SnPb₃Te₄ (No. 221) / PBE0 / theoretical band gap 1.19 eV
rhombohedral potassium niobate (No. 160), uniaxially strained by +1.5% along [1-100] / vdW-DF2 / theoretical band gap 2.04 eV
BaLaPd2As2 (P-3m1) / DFT-PBEsol / theoretical band gap 0.00 eV
SrIrRhB2 (I-4m2) / hybrid DFT (HSE06) / theoretical band gap 0.00 eV
Ca2SiGeO6 (Fm-3m), on the lattice of Sr2SiGeO6 / DFT-PBEsol / theoretical band gap 1.33 eV
tetragonal Heusler Rh₂CoSb / hybrid DFT (HSE06) / theoretical band gap 0.00 eV
zincblende zinc oxide / hybrid DFT (HSE06) / theoretical band gap 2.39 eV; vs lab value: band gap = 3.27 eV (zinc blende)
ordered Ta₀.₂Nb₀.₈N (No. 187) / DFT-PBEsol / theoretical band gap 0.00 eV